First-principles data

compound	space group	theory	remark	highest phonon wavenumber at q = 0 (without LO–TO splitting) [cm⁻¹]
MgGeNP	P3m1, no. 156	DFT-PBEsol	without LO-TO splitting	703